Simulation summary

r2SCAN+U+rVV10 run on BaV2Cl6 (space group P-31m) finished: barium electric field gradient (V_zz) = -5.13 ×10²¹ V/m², Ba-site field-gradient asymmetry parameter = 0.00, modulus of the barium nuclear quadrupole coupling e²Qq/h = 29.3 MHz, highest zero-field quadrupole resonance frequency of the Ba nuclei = 14.6 MHz, vanadium electric field gradient (V_zz) = 0.32 ×10²¹ V/m², V-site field-gradient asymmetry parameter = 0.00
r2SCAN+rVV10 run on K2Ta3Cl9 (space group C2/m) finished: avg. Bader charge (K) = 0.87 e, avg. Bader charge (Ta) = 1.43 e, avg. Bader charge (Cl) = -0.67 e